optB86b-vdW predicts that a 5-layer stack of MoS2 in AbA CaC AbA BaB AbA stacking (sites lettered from the bottom, anions in capitals) (remark: not checked against measurements) has an Ev vs. top-surface vacuum level of -5.526 eV and a CBM vs. vacuum (top surface) of -4.548 eV.

r2SCAN-D4//ωB97X-D3(BJ) gives the metathesis reaction HfCl4 + SiH2Cl2 → HfHCl3 + SiHCl3 in the gas phase (remark: not checked against measurements) a ΔrH(298 K) of 108.5 kJ/mol.

HSE06 predicts that a potassium substitutional on tin in α-SnO (remark: this method missed its lab check) has a max. stable charge state q of 0.00 e and a lower end of the stable charge-state range of -1 e.

ωB97M-V//ωB97X-D3(BJ) gives the gas-phase dissociation GeH3(NMe2) → GeH3 + NMe2 (remark: not checked against measurements) a ΔE_diss(0 K) of 2.98 eV.

rev-vdW-DF2//r2SCAN+rVV10 gives the reaction F(g) → F(surface) on initially bare Mo(110), after adsorbing 28.6 F per nm² (0.84 nm² cell) (remark: r2SCAN+rVV10 missed its lab check; a rebuilt layer, which a real surface needn't reach) an average reaction energy from zero to this coverage of -4.58 eV.

r2SCAN+rVV10 gives the etch step (*Ge)2(*GeCl)GeCl + MeOH(g) → (*Ge)2(*GeCl)Ge(OCH3) + HCl(g) (MeOH replacing Cl) on Cl-terminated Ge(100)-(2×1) (one Cl per dimer atom) (1.28 nm² cell) a zero-point energy correction to the adsorption energy prior to reaction of 0.05 eV and a zero-point energy correction to the reaction energy from separated reactants to separated products of -0.10 eV.

PBEsol on rescaled r2SCAN cells gives amorphous Al60Ti40 (without spin) (remark: not checked against measurements; a learned potential made the glass) a mass per unit volume of 3.61 g/cc.

r2SCAN+rVV10 predicts that the reaction O-H* + HfCpCl3 → O-HfCl3* + CpH (HfCpCl3 = trichloro(cyclopentadienyl)hafnium) on Cu2O(100) model of the Cu native oxide, with 5.6 bridging OH sites per nm² (1.43 nm² cell) has a dTS(H–C) of the bond formed in the reaction of 1.35 Å, a dTS(Hf–O) of the bond formed in the reaction of 2.07 Å, an O–H separation at the saddle point for the bond that breaks of 1.31 Å and a lower bound on the imaginary frequency of the transition state of 1088 cm⁻¹.

HSE06 gives PtHg [P4/mmm] (r2SCAN structure) a ballistic conductance per unit area across the (001) plane of 0.808 ×10¹⁵ S/m², a ballistic conductance per unit area across the (100) plane of 0.587 ×10¹⁵ S/m², a ballistic conductance per unit area across the (110) plane of 0.501 ×10¹⁵ S/m², a ballistic conductance per unit area across the (101) plane of 0.600 ×10¹⁵ S/m² and a ballistic conductance per unit area across the (111) plane of 0.577 ×10¹⁵ S/m².

r2SCAN+rVV10//rev-vdW-DF2 gives hydrogen transfer to the surface (NH2* → NH* + H*) on tetragonal MoSi2(112) with Si termination and an initial Si adatom density of 16.9 nm⁻² (1.24 nm² cell) (remark: the same calculation in rev-vdW-DF2 missed its lab check on clean surfaces' barriers; the layer has a lower arrangement that the search missed; the surface itself rearranges; the layer rearranges into a lower form than its reference) a coverage-induced shift of the transition-state energy from its clean-surface value, both relative to the gas phase of -0.54 eV.

r²SCAN gives the nearest metal to an H on metal at interstitial H (charge -1) in amorphous In-Ga-Zn oxide (In:Ga:Zn = 2:1:2) (remark: such values missed their lab check, which had only other elements; a learned potential made the glass; some sites aren't minima in HSE06; some sites include a lasting rearrangement of the glass; most sites probably have a lower form) a ¹¹⁵In NMR quadrupolar coupling magnitude abs(C_Q), averaged over 4 In sites of 198 MHz, a lower end of the range of ¹¹⁵In C_Q magnitudes at 4 indium sites of 119 MHz, a max abs(C_Q) for ¹¹⁵In over 4 sites where that atom is In of 335 MHz and a 1σ dispersion in the magnitude of C_Q (e²qQ/h) for ¹¹⁵In over 4 indium sites of 95 MHz.

B2GP-PLYP-D3(BJ)//ωB97X-D3(BJ) predicts that the gas-phase dissociative electron attachment e⁻ + TeMeCl → TeMe⁻ + Cl (remark: not checked against measurements) has a 0 K thermochemical threshold energy of 0.95 eV.

r2SCAN with HSE06 band edges + a polaron self-interaction correction predicts that an yttrium substitutional on zirconium in ferroelectric orthorhombic ZrO2 (remark: a charge may not be stable; less sure for a partly filled d or f shell; the host's gap may be too narrow; the carriers probably lie mostly on the host's atoms; this method missed its lab check) has a (0/1−) thermodynamic transition level above the valence band edge of 0.73 eV and a (0/1−) thermodynamic transition level below the conduction band edge of 4.77 eV.

r2SCAN on HSE06 geometries gives a rhenium interstitial defect in diamond cubic Si (charge 0, spin 1/2, about D2 symmetry, nucleus: Si with 4 Si at 2.32 to 2.39 Å and 1 Re at 2.45 Å, 2.45 Å from the atom with the most spin, mean of 4 alike) (remark: sensitive to the k-mesh) a spin density integrated over the atom's Voronoi cell of 0.081 electrons.

r2SCAN+rVV10 gives a 6-atom Mn cluster on bare TiN(111), ending in Ti (unreacted with the surface) (remark: this method missed its lab check; a larger cell may hold a lower, longer shape; the slab's magnetism may be an artefact) an energy of the heaped or upright form less the flat-lying form of 1.26 eV.

HSE06 (relaxed in HSE06) gives F on O's site in amorphous In-Zn oxide (In:Zn = 1:1) (at an O site originally bonded to In at 2.08 Å, In at 2.12 Å, In at 2.15 Å, Fermi level at the conduction band minimum, against ½F2 and ½O2) (remark: a learned potential made the glass; not checked against measurements; one site in one model; may include the glass's own relaxation) a defect formation energy, q = +1 of -1.29 eV and a defect formation energy, q = -1 of -0.31 eV.

a collision-limit estimate on ωB97M-V//PBE0-D3(BJ) gives the gas-phase reaction NbF4(NHMe) → NbF4 + NHMe (remark: not checked against measurements) an upper bound on log10(k∞/s⁻¹) at 200 °C of -15.7, an upper bound on log10(k∞/s⁻¹) at 300 °C of -9.6 and an upper bound on log10(k∞/s⁻¹) at 400 °C of -5.3.

HSE06 predicts that aluminum at a substitutional site in diamond (C) (charge 0, spin 1/2, about C3v symmetry, nucleus: Al with 4 C at 1.77 to 1.84 Å, part of the defect, 1.84 Å from the atom with the most spin) (remark: the isotropic part lacks core polarization) has an a_iso(²⁷Al) of -43.6 MHz and a ²⁷Al anisotropic hyperfine constant b (A∥ = a + 2b) of 24.4 MHz.

harmonic transition-state theory on RPBE//rev-vdW-DF2 predicts that the elementary step WI4* + * → WI3* + I* on tetragonal WSi2(112) with Si termination (remark: the surface itself rearranges) has a log10 of the forward rate constant in s⁻¹ at 200 °C of 12.0, a log10 of the forward rate constant in s⁻¹ at 300 °C of 12.1, a log10 of the forward rate constant in s⁻¹ at 400 °C of 12.1 and a lg(k_rev/s⁻¹) at 300 °C, site-normalised, unit coverages of -6.1.

PBEsol ΔSCF on HSE06 geometries predicts that a Si atom (bonded to 2 O at 1.64 to 1.65 Å and 2 Si at 2.32 to 2.34 Å; 0.7 Å from the defect's centre; 0.9 Å into the Si from the interface) at a regular Si-Si bond with added H (charge 0; spin moment 1 μB; 0.5 Å into the Si from the interface) in a stack of SiO2-covered Si(001) (model #3) (remark: atoms' shifts narrowly missed their lab check; one small model of the interface; the mean of any spin-split line; the passivant doesn't stay bonded at the defect; the named bond stays whole, and another breaks; the frozen core made Si's shifts 12% too large in test molecules) has a Si 2p core-level shift relative to the mean binding energy inside defect-free Si of 1.57 eV.

B3LYP-D4/C-PCM predicts that the aqueous cleavage of the W-O bond of WO2(OH)-OWO2OH (a cluster model of WO3) by OH⁻ (6 further explicit waters, etchant at 1 mol/L, hydrolysis) (remark: this method missed its lab check; the metal has fewer neighbors than in many solids, so may react far more easily than its film; the metal may hold too few waters; ωB97M-V's barriers on metals are below measured ones; forms with a further bridge, which can be much lower, were left out) has a Gibbs free energy rise ΔG (25 °C, between the two barrier-defining points of ωB97M-V) of 16.2 kJ/mol.

LDA on r2SCAN+rVV10 geometries predicts that a zero-bias MIM junction of FE Hf0.5Zr0.5O2(111) (Pca2_1) with Ru(0001) on both sides (6 cation planes thick, ordered alloy, hcp Ru strained to fit the film, abrupt single-domain model, polarization counted from cubic fluorite, with 1/2 N added for each outermost cation at its top interface) (remark: not checked against measurements; such voltages were far off in lab checks, mostly with the wrong sign) has a V_built-in (top-electrode minus bottom-electrode electron barrier, zero electric displacement) of 0.17 V.

r²SCAN predicts that an O atom (bonded to 1 In and 2 Zn; to 2 In and 2 Zn without the defect; 3.11 Å from the defect) at an O vacancy holding two H (charge +2; as one H on metal and a hydroxyl; the missing O was bonded to 1 In and 3 Zn; nearest metals Zn at 1.7 Å, Zn at 2.2 Å, Zn at 2.2 Å, In at 2.5 Å and Zn at 3.0 Å) in amorphous In-Ga-Zn oxide (In:Ga:Zn = 2:1:3) (remark: not checked against measurements; a learned potential made the glass; without the cell's charged background, about 0.2 eV higher per unit of positive charge; with the core hole its sign may differ) has an O 1s binding energy shift in the initial-state approximation, relative to the O mean in the pristine film of 0.09 eV and a defect-induced initial-state shift in the O 1s binding energy of the same atom of 0.15 eV.

r²SCAN predicts that sulfur-doped R3m InGaZnO4 with a dopant concentration of 3.1×10²¹ cm⁻³ (6.25% of the oxygen sites) (crystal with Ga and Zn in separate layers, periodic array of neutral dopants, site beside 1 Ga and 3 Zn, at the undoped r2SCAN lattice, site symmetry 3m) (remark: not checked against measurements; another form is close in energy, and other methods may prefer it) has an average distance from S to its nearest neighbors of 2.209 Å, a d_min(S–NN) of 2.194 Å, a longest S nearest-neighbor bond length of 2.253 Å, an off-site displacement of the sulfur atom of 0.18 Å, a mean NN distance dNN of the replaced atom (undoped host) of 1.988 Å and a ⟨Δa/a⟩ expected on full cell relaxation of 1.249 %.